Task: estimate the PET-OMAD-S (machine-learned potential) result for Pt4Al3Sn5 intermetallic in P-43m.
Answer: G_VRH 25.74 GPa, aggregate Young's modulus Y (VRH) 71.68 GPa, highest Gamma-point phonon wavenumber of the calculated cell 251.0 cm-1, ΔH_mix relative to PtSn2 (Fm-3m) and PtAl2 (Fm-3m) 11.46 meV per atom, Poisson's ratio from the Hill-averaged bulk and shear moduli 0.392 and isotropic aggregate V_P 3.810 km/s

Q: What does r2SCAN give for Al4NP2Bi in P-4m2 (on the lattice of Al4NP2Sb) (remark: without LO-TO splitting)?
A: The highest Γ-point phonon frequency is 497 cm-1.

Q: What does PET-MAD-S 1.6+D3(BJ) (machine-learned potential) give for CsH2As in C2 (remark: without LO-TO splitting)?
A: The highest Γ-point phonon frequency is 2061 cm-1.

Task: estimate the PET-MAD-S 1.6 (machine-learned potential) result for MgCu2HfTe4 in I-42m.
Answer: mean atomic volume 29.8 Å3/atom

Task: estimate the PBEsol result for InGa5N4As2 in P1.
Answer: minimum optical phonon frequency ω_min at the Γ point (imaginary modes negative) 77.61 cm-1

Task: estimate the r2SCAN+SOC result for Li2CaGeSe2S2 in Fmm2.
Answer: mean atomic volume 21.3 Å3/atom

Q: What does PBEsol give for La4Ni3PtZn2 in Cm?
A: The bulk elastic modulus is 86 GPa.

Task: estimate the PBEsol+D3(BJ) result for PbSi2CGe2 in P3m1.
Answer: computed band gap E_g 0.00 eV

Task: estimate the optB88-vdW result for TiWO5 in Amm2.
Answer: D(E) averaged from about 0.2 eV below to about 0.2 eV above E_F 0.112 states/eV per atom

Q: What does OFR2 give for Na2ZnO2 (sodium zinc oxide) in I4/mmm?
A: The mean atomic volume is 14.0 Å3/atom.

Q: What does PET-MAD-S 1.6 (machine-learned potential) give for Ba2PbSiSe6 in C2?
A: The mean atomic volume is 31.9 Å3/atom.

Q: What does PBEsol give for Na2YLiI5Br in P1?
A: The minimum optical phonon frequency ω_min at the Γ point (imaginary modes negative) is 35.11 cm-1, the mean electronic dielectric constant ε_∞ is 3.659 and the n_avg (long-wavelength limit, mean over directions) is 1.913.

Q: What does PBEsol give for Mg2ZnCdPt2O8 in Imm2 (+1% uniaxial strain along [010])?
A: The minimum optical phonon frequency ω_min at the Γ point (imaginary modes negative) is 107.6 cm-1.

Task: estimate the WC result for CaInLiS3 (calcium indium lithium sulfide) in C2/m.
Answer: computed band gap E_g 1.42 eV

Task: estimate the rMS-RPBEl result for B3Al2P2Sb3 in R3m (remark: doubtful: it includes the strain energy of another functional's geometry).
Answer: E_f -0.03 eV/atom

Task: estimate the r2SCAN result for ScIrCoGa intermetallic in F-43m.
Answer: D(E) averaged from about 0.2 eV below to about 0.2 eV above E_F 0.224 states/eV per atom and average Fermi velocity 3.089 10⁵ m/s

Task: estimate the r2SCAN result for La3In2Ga intermetallic in P-3m1 (+1.5% uniaxial strain parallel to [11-20]).
Answer: mean atomic volume 29.8 Å3/atom

Q: What does evGW0@PBEsol give for In2IClBr4 in P1?
A: The computed minimum vertical band gap is 4.214 eV.

Q: What does PBEsol give for Cs2Ba2AsSb in P4mm (under 0.5 GPa pressure) (remark: doubtful)?
A: The mean electronic dielectric constant ε_∞ is 7.166 and the n_avg (long-wavelength limit, mean over directions) is 2.677.

Task: estimate the PET-OMAD-S (machine-learned potential) result for InAlAsSb in Pmmn (remark: doubtful: it relaxed to a cell whose proportions differ from the given one's by over 8%).
Answer: E_f 0.01 eV/atom

Task: estimate the PET-MAD-S 1.6 (machine-learned potential) result for Ca2CuInS4 (calcium copper indium sulfide) in I-42m.
Answer: minimum optical phonon frequency ω_min at the Γ point (imaginary modes negative) 71.33 cm-1, κ_l,avg (300 K) 2.349 W/(m K), 300 K lattice thermal conductivity (LTC) transverse to the c axis 2.800 W/(m K), κ_L,c(300 K) 1.446 W/(m K) and average κ_L at room temperature (isotopically pure) 2.356 W/(m K)

Q: What does vdW-DF3-opt1 give for LaScS2 (lanthanum scandium sulfide) in R3m?
A: The E_f is -2.17 eV/atom.

Q: What does TASK give for Au2CdSiSe3Te in Cm?
A: The computed band gap E_g is 0.77 eV.

Task: estimate the HSE06 result for Nb2CrFe intermetallic in Fm-3m.
Answer: computed band gap E_g 0.00 eV

Q: What does r2SCAN give for ordered Cd0.5Zn0.5Se in P-4m2 (biaxially strained by -2% in the (001) plane)?
A: The mean atomic volume is 25.3 Å3/atom.

Q: What does PBEsol give for Ga3Al2N4P in Cm (biaxially strained by -2% in the (010) plane)?
A: The mean atomic volume is 12.0 Å3/atom.

Task: estimate the PBEsol result for HfV3CN2 in Imm2 (remark: doubtful: two programs disagree under PBEsol).
Answer: E_f -0.97 eV/atom

Q: What does DSH give for Zn2CdSe2Te in Cmc21?
A: The computed minimum vertical band gap is 2.424 eV.

Task: estimate the r2SCAN result for CaLa2Se4 (calcium lanthanum selenide) in Fd-3m (same cell size and shape as SrLa2Se4).
Answer: average nearest-neighbor distance ⟨d_NN⟩ 2.969 Å and average distance from the Ca site to its 4 nearest neighbors 2.935 Å

Q: What does r2SCAN give for Cu3TaS2Te2 in Cmm2?
A: The mean atomic volume is 23.5 Å3/atom.

Task: estimate the rVV10 result for cubic strontium dichloride (-0.8% uniaxial strain parallel to [110]).
Answer: minimum optical phonon frequency ω_min at the Γ point (imaginary modes negative) 142.0 cm-1

Task: estimate the HSE06 result for RuB in Immm.
Answer: computed band gap E_g 0.00 eV